compound & functional & remark & result \\
\hline
amorphous silicon magnesium yttrium oxynitride (Si0.53Mg0.33Y0.14O0.868N0.488) & a learned potential & - & density 3.232 g/cm3; total atomic number density 81.78 atoms/nm³; ⟨CN_cation⟩ 4.636 \\
a-Hf0.86Ta0.14Ox & r²SCAN with HSE06's shift & a learned potential made the glass & calculated optical band gap E_g from the Tauc plot 5.03 eV; refractive index (633 nm) 2.103 \\